First-principles data

According to SevenNet-l3i5 (machine-learned potential), MgPtPdSi [F-43m] (remark: without LO-TO splitting) has a highest phonon wavenumber at q = 0 (without LO–TO splitting) of 272 cm⁻¹.
At the optB86b-vdW level, AgInSn [Cm] (remark: doubtful: it includes the strain energy of another functional's geometry) shows a formation energy per atom of 0.05 eV/atom.
According to DFT-r2SCAN, K6Au2SeS3 [R3] (remark: doubtful) has a hole effective mass (harmonic mean over directions) of 3.033 m_e.
According to optB88-vdW, SnGe5Si2 [R3m] has a D(E) averaged from about 0.2 eV below to about 0.2 eV above EF of 0.035 states/eV per atom.
According to rVV10, TeO2 [Pmc2_1] has a calculated bandgap energy of 2.94 eV. In experiments on TeO2 (P41212), the optical gap is 3.5 eV.
According to DFT (LDA), Ba2H3Br [P-3m1] (same cell size and shape as Ba2H3I) has a static relative permittivity of 12.3.
According to vdW-DF3-opt1, Mg3Zn3Se5Te [P3m1] has an average volume per atom of 25.3 Å³/atom.
According to DFT-PBEsol, Ba2ZnTe2F2 [P-4m2] ([001]–[100] shear strain: +2.25%) has a calculated smallest direct gap of 1.510 eV.